First-principles data

LAK on r²SCAN geometries run on InAs (F-43m) with O on 6.25% of the As sites (1.1×10²¹ cm⁻³), periodic array of neutral dopants, at the undoped r2SCAN+rVV10 lattice, no spin-orbit coupling (remark: not checked against measurements; its carriers are neither clearly free nor bound) finished: EV(doped) − EV(undoped) with the host cores aligned = -0.117 eV, VBM spectral weight = 85 %, O-projected weight of the valence-band edge = 1.8 %
r2SCAN meta-GGA run on 3C-SiC (space group F-43m) with 0.926% of the C atoms replaced by Ga (4.5×10²⁰ cm⁻³), neutral dopants in a periodic supercell, undoped r2SCAN lattice parameters, without SOC (remark: not checked against measurements) finished: EV(doped) − EV(undoped) with the host cores aligned = -0.072 eV, VBM spectral weight = 85 %, Ga-projected weight of the valence-band edge = 0.8 %, spin splitting at the top of the valence band (E_minority − E_majority) = 0.009 eV, ΔE_CBM (doped minus undoped, host cores aligned) = 0.011 eV, band-unfolding weight of the CBM state = 99 %
HSE06 on r²SCAN geometries run on InGaZnO4 (R3m) with Tl on 25% of the Ga sites (3.1×10²¹ cm⁻³), crystal with Ga and Zn in separate layers, periodic array of neutral dopants, at the undoped r2SCAN lattice, no spin-orbit coupling (remark: not checked against measurements) finished: EV(doped) − EV(undoped) with the host cores aligned = 0.026 eV, VBM spectral weight = 93 %, Tl-projected weight of the valence-band edge = 0.3 %, ΔE_CBM (doped minus undoped, host cores aligned) = -0.341 eV, band-unfolding weight of the CBM state = 96 %, Tl character at the bottom of the conduction band = 14 %
LAK on r²SCAN geometries run on Te-substituted InP (F-43m, 3.12% Te occupancy on the P site, 6.1×10²⁰ cm⁻³), periodic doping, neutral charge state, lattice vectors held at pristine r2SCAN+rVV10 values, SOC off (remark: not checked against measurements) finished: EV(doped) − EV(undoped) with the host cores aligned = -0.041 eV, VBM spectral weight = 99 %, Te-projected weight of the valence-band edge = 2.8 %, ΔE_CBM (doped minus undoped, host cores aligned) = -0.032 eV, band-unfolding weight of the CBM state = 97 %, Te character at the bottom of the conduction band = 0.7 %
HSE06 on r²SCAN+rVV10 geometries run on P-doped 2H-MoS2 (P63/mmc, 6.25% of S sites substituted, 2.3×10²¹ cm⁻³), neutral dopants periodically arranged in the layered bulk, cell fixed to the undoped r2SCAN+rVV10 one, spin-orbit interaction omitted (remark: not checked against measurements) finished: EV(doped) − EV(undoped) with the host cores aligned = 0.468 eV, VBM spectral weight = 80 %, P-projected weight of the valence-band edge = 13 %, ΔE_CBM (doped minus undoped, host cores aligned) = 0.062 eV, band-unfolding weight of the CBM state = 95 %, P character at the bottom of the conduction band = 0.7 %
LAK on r²SCAN geometries run on Al-substituted SiGe (F-43m, 3.7% Al occupancy on the Ge site, 8.7×10²⁰ cm⁻³), non-SOC calculation, ordered alloy host at its undoped r2SCAN lattice constants, periodic neutral impurity array (remark: not checked against measurements) finished: EV(doped) − EV(undoped) with the host cores aligned = 0.128 eV, VBM spectral weight = 94 %, Al-projected weight of the valence-band edge = 3.1 %, ΔE_CBM (doped minus undoped, host cores aligned) = 0.063 eV, band-unfolding weight of the CBM state = 99 %, Al character at the bottom of the conduction band = 1.0 %
TASK on r²SCAN+rVV10 geometries run on 2H-WS2 (space group P63/mmc) with P replacing 1% of the S atoms (3.7×10²⁰ cm⁻³), neutral dopants periodically arranged in the layered bulk, cell fixed to the undoped r2SCAN+rVV10 one, spin-orbit interaction omitted (remark: not checked against measurements) finished: EV(doped) − EV(undoped) with the host cores aligned = 0.059 eV, VBM spectral weight = 96 %, P-projected weight of the valence-band edge = 2.0 %, ΔE_CBM (doped minus undoped, host cores aligned) = 0.013 eV, band-unfolding weight of the CBM state = 98 %, P character at the bottom of the conduction band = 0.1 %
TASK on r²SCAN geometries run on silicon-doped P6₃mc ZnO with 2.08% substitution on the zinc sublattice (8.8×10²⁰ dopant atoms/cm³), neutral dopants in a periodic supercell, undoped r2SCAN lattice parameters, without SOC (remark: not checked against measurements) finished: EV(doped) − EV(undoped) with the host cores aligned = -0.017 eV, VBM spectral weight = 85 %, Si-projected weight of the valence-band edge = 0.0 %, ΔE_CBM (doped minus undoped, host cores aligned) = -0.140 eV, band-unfolding weight of the CBM state = 98 %, Si character at the bottom of the conduction band = 0.7 %
TASK on r²SCAN geometries run on Al-doped 4H-SiC (P6₃mc, 1.0×10²¹ cm⁻³, 2.08% of Si sites substituted), neutral dopant in a periodic supercell, hexagonal site with 4 C neighbors, undoped r2SCAN lattice parameters, 3m site symmetry, without SOC (remark: not checked against measurements; another form is close in energy, and other methods may prefer it) finished: EV(doped) − EV(undoped) with the host cores aligned = 0.063 eV, VBM spectral weight = 96 %, Al-projected weight of the valence-band edge = 1.2 %, ΔE_CBM (doped minus undoped, host cores aligned) = 0.059 eV, band-unfolding weight of the CBM state = 99 %, Al character at the bottom of the conduction band = 0.6 %
HSE06 on r²SCAN geometries run on W-substituted In2O3 (Ia-3, 6.25% of the In sublattice, dopant concentration 1.9×10²¹ cm⁻³), dopants: neutral and periodic, site neighbors: 6 O, lattice: undoped r2SCAN, site symmetry: 2, SOC: off (remark: not checked against measurements; another form is close in energy, and other methods may prefer it) finished: EV(doped) − EV(undoped) with the host cores aligned = -0.128 eV, VBM spectral weight = 87 %, W-projected weight of the valence-band edge = 0.2 %, spin splitting at the top of the valence band (E_minority − E_majority) = 0.013 eV, ΔE_CBM (doped minus undoped, host cores aligned) = -0.147 eV, band-unfolding weight of the CBM state = 88 %
HSE06 on r²SCAN geometries run on InP (F-43m) with Sn on 6.25% of the In sites (1.2×10²¹ cm⁻³), periodic array of neutral dopants, at the undoped r2SCAN+rVV10 lattice, no spin-orbit coupling (remark: not checked against measurements) finished: EV(doped) − EV(undoped) with the host cores aligned = -0.049 eV, VBM spectral weight = 99 %, Sn-projected weight of the valence-band edge = 1.1 %, spin splitting at the top of the valence band (E_minority − E_majority) = 0.021 eV, ΔE_CBM (doped minus undoped, host cores aligned) = -0.208 eV, band-unfolding weight of the CBM state = 90 %
r2SCAN meta-GGA run on B-substituted InAs (F-43m, 3.12% B occupancy on the In site, 5.6×10²⁰ cm⁻³), periodic doping, neutral charge state, lattice vectors held at pristine r2SCAN+rVV10 values, SOC off (remark: not checked against measurements) finished: EV(doped) − EV(undoped) with the host cores aligned = -0.006 eV, VBM spectral weight = 95 %, B-projected weight of the valence-band edge = 0.3 %, ΔE_CBM (doped minus undoped, host cores aligned) = -0.120 eV, band-unfolding weight of the CBM state = 94 %, B character at the bottom of the conduction band = 2.2 %
LAK on r²SCAN geometries run on GaN (P63mc) with Sn on 1.39% of the Ga sites (6.1×10²⁰ cm⁻³), periodic array of neutral dopants, at the undoped r2SCAN lattice, no spin-orbit coupling (remark: not checked against measurements) finished: EV(doped) − EV(undoped) with the host cores aligned = -0.027 eV, VBM spectral weight = 99 %, Sn-projected weight of the valence-band edge = 0.1 %, ΔE_CBM (doped minus undoped, host cores aligned) = -0.101 eV, band-unfolding weight of the CBM state = 97 %, Sn character at the bottom of the conduction band = 2.4 %
r2SCAN meta-GGA run on InGaZnO4:Lu (R3m, 11.1% substitution on the In site, [Lu] = 1.4×10²¹ cm⁻³), crystalline, separate Ga and Zn layers, periodic dopants (q = 0), undoped r2SCAN cell, w/o SOC (remark: not checked against measurements) finished: EV(doped) − EV(undoped) with the host cores aligned = -0.007 eV, VBM spectral weight = 99 %, Lu-projected weight of the valence-band edge = 0.1 %, ΔE_CBM (doped minus undoped, host cores aligned) = 0.121 eV, band-unfolding weight of the CBM state = 98 %, Lu character at the bottom of the conduction band = 1.3 %
TASK on r²SCAN geometries run on zirconium-doped SnO2 (P42/mnm) with [Zr_Sn] = 8.6×10²⁰ cm⁻³ (3.12% of that sublattice), neutral dopants in a periodic supercell, undoped r2SCAN lattice parameters, without SOC (remark: not checked against measurements) finished: EV(doped) − EV(undoped) with the host cores aligned = -0.004 eV, VBM spectral weight = 100 %, Zr-projected weight of the valence-band edge = 0.0 %, ΔE_CBM (doped minus undoped, host cores aligned) = 0.136 eV, band-unfolding weight of the CBM state = 95 %, Zr character at the bottom of the conduction band = 0.4 %
r2SCAN meta-GGA run on heavily N-doped Si3Ge (P-4m2) with 6.25% substitution on the Ge sublattice (7.5×10²⁰ cm⁻³), ordered alloy, periodic array of neutral dopants, at the undoped r2SCAN lattice, site symmetry m, no spin-orbit coupling (remark: not checked against measurements; another form is close in energy, and other methods may prefer it) finished: EV(doped) − EV(undoped) with the host cores aligned = -0.062 eV, VBM spectral weight = 85 %, N-projected weight of the valence-band edge = 2.2 %, spin splitting at the top of the valence band (E_minority − E_majority) = -0.020 eV, ΔE_CBM (doped minus undoped, host cores aligned) = -0.006 eV, band-unfolding weight of the CBM state = 69 %
r2SCAN meta-GGA run on Hf-substituted SnO2 (P42/mnm, Sn-site dopant fraction x = 6.25%, N_Hf = 1.7×10²¹ cm⁻³), neutral dopants in a periodic supercell, undoped r2SCAN lattice parameters, without SOC (remark: not checked against measurements) finished: EV(doped) − EV(undoped) with the host cores aligned = 0.001 eV, VBM spectral weight = 100 %, Hf-projected weight of the valence-band edge = 0.0 %, ΔE_CBM (doped minus undoped, host cores aligned) = 0.239 eV, band-unfolding weight of the CBM state = 95 %, Hf character at the bottom of the conduction band = 1.3 %
LAK on r²SCAN geometries run on Si3Ge (P-4m2) with C on 2.08% of the Ge sites (2.5×10²⁰ cm⁻³), ordered alloy, periodic array of neutral dopants, at the undoped r2SCAN lattice, no spin-orbit coupling (remark: not checked against measurements) finished: EV(doped) − EV(undoped) with the host cores aligned = -0.003 eV, VBM spectral weight = 98 %, C-projected weight of the valence-band edge = 0.3 %, ΔE_CBM (doped minus undoped, host cores aligned) = 0.000 eV, band-unfolding weight of the CBM state = 98 %, C character at the bottom of the conduction band = 0.6 %
HSE06 on r²SCAN geometries run on GaAs:Te (F-43m, [Te] = 1.4×10²¹ cm⁻³, 6.25% of the As sublattice), neutral dopants in a periodic supercell, undoped r2SCAN lattice parameters, without SOC (remark: not checked against measurements) finished: EV(doped) − EV(undoped) with the host cores aligned = -0.080 eV, VBM spectral weight = 99 %, Te-projected weight of the valence-band edge = 6.0 %, ΔE_CBM (doped minus undoped, host cores aligned) = -0.025 eV, band-unfolding weight of the CBM state = 94 %, Te character at the bottom of the conduction band = 1.6 %
r2SCAN meta-GGA run on P-4m2 Si3Ge doped with 1.5×10²¹ cm⁻³ Al (12.5% of the Ge sites), non-SOC calculation, ordered alloy host at its undoped r2SCAN lattice constants, periodic neutral impurity array (remark: not checked against measurements) finished: EV(doped) − EV(undoped) with the host cores aligned = 0.175 eV, VBM spectral weight = 94 %, Al-projected weight of the valence-band edge = 4.3 %, ΔE_CBM (doped minus undoped, host cores aligned) = 0.128 eV, band-unfolding weight of the CBM state = 90 %, Al character at the bottom of the conduction band = 2.2 %
TASK on r²SCAN geometries run on Si3Ge (P-4m2) with N on 4.17% of the Si sites (1.5×10²¹ cm⁻³), ordered alloy, periodic array of neutral dopants, site beside 4 Si, at the undoped r2SCAN lattice, site symmetry m, no spin-orbit coupling (remark: not checked against measurements; another form is close in energy, and other methods may prefer it) finished: EV(doped) − EV(undoped) with the host cores aligned = -0.080 eV, VBM spectral weight = 80 %, N-projected weight of the valence-band edge = 3.2 %, spin splitting at the top of the valence band (E_minority − E_majority) = -0.052 eV, ΔE_CBM (doped minus undoped, host cores aligned) = 0.022 eV, band-unfolding weight of the CBM state = 93 %
TASK on r²SCAN geometries run on Mg-substituted InAs (F-43m, 1.56% Mg occupancy on the In site, 2.8×10²⁰ cm⁻³), periodic doping, neutral charge state, lattice vectors held at pristine r2SCAN+rVV10 values, SOC off (remark: not checked against measurements) finished: EV(doped) − EV(undoped) with the host cores aligned = 0.017 eV, VBM spectral weight = 99 %, Mg-projected weight of the valence-band edge = 0.1 %, ΔE_CBM (doped minus undoped, host cores aligned) = 0.057 eV, band-unfolding weight of the CBM state = 98 %, Mg character at the bottom of the conduction band = 0.2 %
r2SCAN meta-GGA run on Zr-substituted In2O3 (Ia-3, 6.25% of the In sublattice, dopant concentration 1.9×10²¹ cm⁻³), dopants: neutral and periodic, site neighbors: 6 O, lattice: undoped r2SCAN, site symmetry: 2, SOC: off (remark: not checked against measurements; another form is close in energy, and other methods may prefer it) finished: EV(doped) − EV(undoped) with the host cores aligned = -0.105 eV, VBM spectral weight = 90 %, Zr-projected weight of the valence-band edge = 0.2 %, ΔE_CBM (doped minus undoped, host cores aligned) = 0.111 eV, band-unfolding weight of the CBM state = 95 %, Zr character at the bottom of the conduction band = 1.1 %
TASK on r²SCAN geometries run on C-substituted SiGe (F-43m, 3.7% C occupancy on the Si site, 8.7×10²⁰ cm⁻³), non-SOC calculation, ordered alloy host at its undoped r2SCAN lattice constants, periodic neutral impurity array (remark: not checked against measurements) finished: EV(doped) − EV(undoped) with the host cores aligned = -0.004 eV, VBM spectral weight = 97 %, C-projected weight of the valence-band edge = 1.4 %, ΔE_CBM (doped minus undoped, host cores aligned) = 0.019 eV, band-unfolding weight of the CBM state = 81 %, C character at the bottom of the conduction band = 5.6 %